Computed values

rhombohedral UCaO4 | HSE (remark: doubtful) | me* 3.16 m_0
GeSSe (space group Ima2, orthorhombic), on the lattice of SiSSe | r2SCAN+D3(BJ) | me* 0.56 m_0
Mg3HfSe2Br6 (space group P21/c) | r²SCAN (remark: doubtful) | me* 1.24 m_0
Na6Si2O7 (space group P2/c), +1% biaxial strain in the (001) plane | r²SCAN | me* 0.49 m_0
C8H4N2 (space group P2_1/c, monoclinic), at 4.5 GPa | rVV10 | me* 1.13 m_0
anatase titanium(IV) oxide (space group I4_1/amd, tetragonal) | revTPSS | me* 0.57 m_0 [expt.: electron mass = 1 m_e (anatase, approximate)]
Rh4Sb4SeS3 (space group R3) | r²SCAN | me* 2.13 m_0
Se (space group C2221), -3% uniaxial strain along [010], other dimensions held | DFT-LDA | me* 0.86 m_0
Na2SiAsP (space group Ima2) | GGA-PBEsol | me* 0.62 m_0
SrCaY4O8 (space group F-43m, cubic) | r²SCAN | me* 0.46 m_0
Ga2BN3 (space group Imm2, orthorhombic) | r²SCAN | me* 0.28 m_0
C4H3RuO4P (space group Cc, monoclinic) | GGA-PBEsol (remark: doubtful) | me* 4.95 m_0
MgCd2Hg2S5 (space group R3m, rhombohedral), at 4 GPa | r²SCAN | me* 0.12 m_0
Y4O4IBr3 (space group I4mm, tetragonal) | MVS (remark: doubtful) | me* 1.44 m_0
alpha-elemental nitrogen (space group Pa-3, cubic), -1.2% uniaxial strain along [110] | HSE06+D3(BJ) | me* 1.52 m_0
CS14 (space group R-3m, rhombohedral), at 1 GPa | rVV10 | me* 0.47 m_0
Mg2Zn3S2Se3 (space group Imm2, orthorhombic), +1% biaxial strain in the (010) plane | r²SCAN | me* 0.19 m_0
Ag2CuAsO4 (space group P1, triclinic) | r²SCAN (remark: doubtful: the gap is so narrow that the bands may be inverted) | me* 1.15 m_0
CO2 (space group P42/mnm), at 1.5 GPa | revTPSS | me* 0.74 m_0
C6H3Cl3 (space group C2/c, monoclinic), -2.4% biaxial strain in the (001) plane, other dimensions held | rVV10 (remark: doubtful) | me* 2.58 m_0
SrGeCl6 (space group Fm-3m) | r²SCAN | me* 0.51 m_0
InPS2Se2 (space group P1, triclinic) | GGA-PBEsol (remark: doubtful) | me* 1.13 m_0
C10HgMn2O10 (space group P-1), at 3 GPa | r2SCAN+rVV10 (remark: doubtful) | me* 2.24 m_0
AgH4C2N3Te2 (space group P2_1/c, monoclinic) | DFT-LDA | me* 1.41 m_0